First-principles data

Calculations on hexagonal SnGe in P63mc, hexagonal with LDA yield a ΔH_f of 0.04 eV per atom.